formula, case, method, remark, result
amorphous-phase InGaZnO4, "O atom (bonded to 1 In, 1 Ga and 2 Zn; 3.60 Å from the defect) at interstitial H (charge +1; as a hydroxyl; nearest metals In at 2.4 Å, Zn at 2.5 Å, Zn at 2.6 Å, In at 2.6 Å and Ga at 2.7 Å)", r²SCAN, such values missed their lab check; a learned potential made the glass, quadrupole coupling C_Q of ¹⁷O 3.11 MHz; field-gradient asymmetry η 0.70
amorphous In-Ga-Zn-O (In:Ga:Zn = 2:1:1), "O atom (bonded to 3 In at 2.04 to 2.17 Å), sample 7, generated by quenching, no defect introduced", r²SCAN, "such values missed their lab check; a learned potential made the glass; the sign means little, as η is near 1", quadrupole coupling C_Q of ¹⁷O -4.88 MHz; field-gradient asymmetry η 0.95
amorphous In-Ga-Zn-O (In:Ga:Zn = 2:1:2), "O atom (bonded to 2 In, 1 Ga and 1 Zn; 3.84 Å from the defect) at an O vacancy (charge 0; the missing O was bonded to 1 In and 2 Ga; nearest metals Ga at 1.2 Å, In at 1.9 Å, Ga at 2.1 Å, Ga at 3.3 Å and Zn at 3.4 Å)", HSE06 on r2SCAN geometries, such values missed their lab check; a learned potential made the glass; it may ionize in a larger cell, quadrupole coupling C_Q of ¹⁷O 3.36 MHz
amorphous In-Ga-Zn-O (In:Ga:Zn = 3:1:2), "O atom (bonded to 1 Ga and 3 Zn; 3.28 Å from the defect) at an O vacancy holding one H (charge +1; as H on metal; the missing O was bonded to 3 In and 1 Zn; nearest metals Zn at 1.8 Å, In at 2.1 Å, In at 2.5 Å, In at 2.6 Å and Zn at 3.6 Å)", LAK on r2SCAN geometries, such values missed their lab check; a learned potential made the glass, quadrupole coupling C_Q of ¹⁷O -1.84 MHz